DFT results

Task: estimate the DFT (r2SCAN) result for MgAu2Zn2Ga2 [C2/m].
Answer: optical dielectric constant (real part, 633 nm) -2.5 and ε2 at 633 nm 24

Q: What does hybrid DFT (HSE06) give for Rb3K2AgBr6 [C2/m]?
A: The theoretical band gap Eg is 4.36 eV.